We ran r2SCAN with HSE06 band edges on a vacancy on the Mg sublattice in Mg₃N₂ in Ia3̄ and found that its emission linewidth at 300 K for electron capture by the -1 charge state is 0.48 eV. We ran DFT-r2SCAN on the (100) surface of C15 ZrFe2 in Fd-3m (ending in half a plane of Zr over 2 Fe) and found that its electron work function is 3.7 eV.